Simulation summary

Calculations on the (011) surface of BaAl2 in Imma with DFT (PBE) yield a work function of 2.4 eV.
Calculations on Pb₃ZnTi₃Ge₂O₁₄ in P321, #150 with r2SCAN meta-GGA yield a calculated min. direct gap of 3.15 eV.
Calculations on TiNb₂Ru₅Ge₂ in R3̄m, #166 with r2SCAN meta-GGA yield a density of 10.13 g/cm^3, an energy relative to competing phases of 56 meV per atom, a cohesive energy of the solid of 6.16 eV per atom and a DOS(EF) of 0.60 per eV per atom.
With r2SCAN, with faces that a learned potential relaxed and DFT didn't, we obtain for EuZnAsF in P4/nmm, #129 a nanoparticle formation energy ΔEf at a size of 5 nm, using slab models relaxed only with a machine-learned interatomic potential of -1.956 eV per atom.
With HSE06 hybrid DFT, we obtain for NaTlF₄ in I4₁/amd, #141 a calculated energy gap of 4.0 eV.
With our DFT code (PBEsol), we obtain for Si: silicon with 1 C and 1 Si added, in charge state +2, structure 4783ab a relative energy (starting structure = 0) of 0.03 eV.
With r2SCAN meta-GGA, we obtain for BaHF in Pnma a STH level depth of 3.89 eV.
Calculations on Pd(100)|MgO|NiO|MgO at −1.5% strain with VASP (PBE+U) yield an electronic work function φ of 3.55 eV, a ΔE_ord of 67.2 meV and a separation work of 0.665 J/m^2.
Calculations on SnS containing 10^18.85 Na atoms/cm³, grown at 300 °C and anion richness 1 (0 = anion-poor, 1 = anion-rich) with HSE (33% exact exchange) defect energies in mass action (remark: in holes, at the solubility limit) yield a log10 of the doping limit per cubic centimeter of 19.01.
Calculations on Na₃PO₄ in I4̄2m, #121 with r2SCAN meta-GGA yield a magnetic moment of 0.0 μB per atom.
With r2SCAN meta-GGA, we obtain for the IrPtSi(201) surface in Pnma, #62 a surface formation energy of 2.1 J/m^2.
With RPBE, we obtain for the Pd₆As₂Te(0001) surface in P6̄2m, #189 an Ead of H using RPBE of 0.29 eV, an Ead of S using RPBE of -0.18 eV and a RPBE adsorption energy difference E_ads(H) − E_ads(S) of 0.46 eV.
Calculations on Na2Zr6N7 in P-3m1 with r2SCAN+rVV10 yield a density of 5.65 g/cm^3, an energy relative to competing phases of 30 meV per atom, a cohesive energy of the solid of 6.50 eV per atom and a DOS(EF) of 0.27 per eV per atom.
With our DFT code (PBEsol), we obtain for Al2O3: the α-Al2O3(0001) surface with 2 Al and 2 F added, and 1 O removed, structure dbef3d a relative energy (starting structure = 0) of -0.49 eV.
With r2SCAN meta-GGA, we obtain for Nb₂Sn₅ in P1̄, #2 a density of 8.00 g/cm^3, an energy relative to competing phases of 56 meV per atom, a cohesive energy of the solid of 4.21 eV per atom and a DOS(EF) of 0.47 per eV per atom.
With r2SCAN meta-GGA, we obtain for PdPt₅Sn₂ in I4mm, #107 a magnetic moment of 0.0 μB per atom.